## C₃Mo₂Nb₂ in #160, 4:4 superlattice
HSE06 results
volume: 12 Å³ per atom

## PdV₂ in #129
revTPSS results
formation energy: -0.2 eV per atom

## Au₂CuNi₂PdSn₄ in #156, 1:1 superlattice
PBEsol results
volume: 18 Å³ per atom

## HfOTi in #13, 2:2 superlattice
LDA results
remark: doubtful: it includes the strain energy of another functional's geometry
formation energy: -2.0 eV per atom

## AgCaMgSr in #6, 1:1 superlattice
PET-MAD-S 1.6 (machine-learned potential) results
bulk modulus: 25 GPa

## Cs4Cd4P2BiSb in P4mm, 1 + 1 superlattice
r2SCAN results
formation energy: -0.4 eV per atom

## Ta5Ru in Cmmm
PET-MAD-S 1.6 (machine-learned potential) results
elastic Debye temperature: 274.6 K

## ordered W₀.₅Mo₀.₅Ru in #123
r2SCAN results
density of states within about 0.4 eV of the Fermi level: 0.938 states/eV per atom

## RuB in P-6m2
MS-PBEl results
volume: 10 Å³ per atom

## AuBa₂Pt₂Sr₂Zn in #156, 4:4 superlattice
HSE06 results
remark: doubtful: it includes the strain energy of another functional's geometry
formation energy: -0.6 eV per atom

## MgRu2CoC in P4/mmm
LDA results
density of states within about 0.4 eV of the Fermi level: 1.006 states/eV per atom

## Al6BiSbTe4 in P4/nmm, 2 + 2 superlattice
BEEF-vdW results
theoretical band gap: 0.0 eV

## CsLaS₂ in #166
r2SCAN results
volume: 33 Å³ per atom

## AsLiSSe in #6
PBEsol results
hole mass (harmonic mean over directions): 0.280 m_e
shear modulus (Hill average): 23.23 GPa
Young's modulus (Hill average): 57.64 GPa
Poisson's ratio (Hill average): 0.241
longitudinal speed of sound in a polycrystal: 4.093 km/s
transverse speed of sound in a polycrystal: 2.392 km/s

## ST12 silicon
PBEsol results
median energy of the optical transitions: 2.675 eV

## GeO₆SiSr₂ in #123, 1:1 superlattice
LDA results
hole mass (harmonic mean over directions): 0.911 m_e
median energy of the optical transitions: 10.53 eV